* Ga3Ba3N5 in C2/c, monoclinic: r²SCAN mean Bader basin volume (Ba) 25.2 Å³, mean Bader basin volume (Ga) 10.5 Å³, mean Bader basin volume (N) 16.9 Å³
* MnAg2SiSe4 in I-42m, tetragonal: r2SCAN+rVV10 gap slope with pressure 41.6 meV/GPa, theoretical gap slope with log volume -2.43 eV, theoretical least direct gap slope with log volume -1.91 eV, log moment slope with log volume 0.09, hydrostatic bulk modulus 58.3 GPa
* Zn4MgSc in P6/mmm, hexagonal: r²SCAN wavelength (dip in reflectance) 540 nm, reflectance (dip in reflectance) 49 %
* ordered RhIn0.8Ga0.2 in P4/mmm, tetragonal: r²SCAN reflectance (450 nm) 45 %, reflectance (550 nm) 47 %, reflectance (633 nm) 49 %, reflectance (650 nm) 50 %
* BaCaAu2Al2 in P-3m1: r²SCAN volume 25.3 Å³ per atom
* TaRuRhO6 in P42nm, tetragonal: r²SCAN mean electron mass 6.60 electron masses
* bixbyite aluminium oxide: r²SCAN nearest neighbours (Al–O) 1.85 Å
* InZr2Hf3 in Cmmm, orthorhombic: r²SCAN reflectance (450 nm) 53 %, reflectance (550 nm) 53 %, reflectance (633 nm) 57 %, reflectance (650 nm) 59 %
* SnPt2BaSb in P21/m, monoclinic: r²SCAN unscreened plasma energy of free electrons 4.48 eV, least unscreened plasma energy over polarisations 3.71 eV, lowest plasmon 12.07 eV, plasmonic quality −ε1/ε2 at 633 nm 0.53, sunlight absorbed by an opaque piece 43 %, daylight through a 10 nm film 41 %
* Al7Co5Sc6 in P63/mcm, hexagonal: r²SCAN mean Bader basin volume (Sc) 11.5 Å³, mean Bader basin volume (Co) 23.6 Å³, mean Bader basin volume (Al) 13.3 Å³
* KH2Cl3 in C2/c: HSE06 theoretical band gap 6.80 eV
* Ca2Pd6ZnB in R-3m: r²SCAN resistivity times mean free path along worst axis 26.3 ×10⁻¹⁶ Ω m²
* ZnSb2 in P21/c, monoclinic: r2SCAN+rVV10 energy of formation -0.06 eV per atom
* Ga2Ni3Mg2 in R-3m, rhombohedral: r²SCAN absorption of a small sphere in water (400 to 700 nm) 22 μm²/μm³, absorption of a small sphere in water (700 to 1350 nm) 5.5 μm²/μm³
* Sn2Cu2Sr in C2/m, monoclinic: r²SCAN states at the Fermi level 0.37 per eV per atom
* Ta3Bi4O14 in C2/c, monoclinic: r²SCAN theoretical band gap 0.00 eV
* CdTcO4Br in C2/m: r²SCAN field gradient Vzz (Br) -23.7 ×10²¹ V/m², field gradient's asymmetry (Br) 0.23, quadrupole coupling size (Br) 177 MHz, highest NQR line (Br) 89.3 MHz
* ZnTa4B in P4/mcc, tetragonal: r²SCAN plasma frequency 3.38 eV, rms Fermi velocity 3.73 ×10⁵ m/s, resistivity times mean free path 17.4 ×10⁻¹⁶ Ω m², lowest plasma frequency 2.67 eV, highest plasma frequency 4.47 eV, resistivity times mean free path along best axis 10.9 ×10⁻¹⁶ Ω m²
* YInO3 in Pnma: r²SCAN mean Bader basin volume (Y) 12.6 Å³, mean Bader basin volume (In) 11.3 Å³, mean Bader basin volume (O) 13.6 Å³
* Sn4PTe2Se in P2/m, monoclinic: r2SCAN+rVV10 field gradient Vzz (P) -1.04 ×10²¹ V/m², field gradient's asymmetry (P) 0.23, field gradient Vzz (Se) -4.70 ×10²¹ V/m², field gradient's asymmetry (Se) 0.53
* La2Pd4InGe3 in P-4m2: r²SCAN shear modulus 32.9 GPa, Young's modulus 89.7 GPa, Poisson ratio 0.37, density 8.52 g/cm³, hydrostatic bulk modulus 110 GPa, universal anisotropy index 0.85
* La7Br12Cl in R-3, rhombohedral: r2SCAN+rVV10 volume 32.8 Å³ per atom
* Ir3TiSc2 in P4/mmm, tetragonal, 193Ir Mössbauer parameters: r²SCAN mean isomer shift against Ir metal 1.27 mm/s
* SnZnRh4Sc2 in R-3m, rhombohedral: r²SCAN theoretical band gap 0.00 eV
* UTlH2Br8 in P-1, triclinic: r2SCAN+rVV10 sizes of spin moments (with spin-orbit coupling, U) 1.09 μB, net spin moment (with spin-orbit coupling) 0.94 μB per formula unit
* InCdCsI4 in P21/m, monoclinic: r2SCAN+rVV10 energy above hull 28 meV/atom, cohesive energy 2.46 eV/atom, density 4.75 g/cm³, formation energy with spin-orbit coupling -0.935 eV/atom
* K4PtO4 in C2/m: r²SCAN nearest neighbours (Pt–O) 1.94 Å, nearest neighbours (K–O) 2.64 Å
* SrRbCs2Br5 in Immm, orthorhombic: r2SCAN+rVV10 quadrupole coupling size (Rb) 4.55 MHz, highest NQR line (Rb) 2.57 MHz, field gradient Vzz (Sr) 1.34 ×10²¹ V/m², field gradient's asymmetry (Sr) 0.76, quadrupole coupling size (Sr) 9.89 MHz, highest NQR line (Sr) 1.57 MHz
* CrZnN2 in Pna21, orthorhombic: r²SCAN bulk modulus 181 GPa
* Pt5NiMn4 in Pmmm, orthorhombic: r²SCAN sizes of spin moments (with spin-orbit coupling, Mn) 3.98 μB, sizes of spin moments (with spin-orbit coupling, Ni) 0.96 μB
* OsY4Cl4 in C2/c, monoclinic: r2SCAN+rVV10 shifted to the HSE06 gap refractive index at 589 nm (along b) 3.20, refractive index at 589 nm (nearly perpendicular to the bc plane) 3.27, refractive index at 589 nm (at 7° from c) 4.08
* MgYO in Cmce, orthorhombic: r²SCAN field gradient Vzz (Y) 4.56 ×10²¹ V/m², field gradient's asymmetry (Y) 0.07, field gradient Vzz (Mg) -0.41 ×10²¹ V/m², field gradient's asymmetry (Mg) 0.21, quadrupole coupling size (Mg) 1.97 MHz, highest NQR line (Mg) 0.585 MHz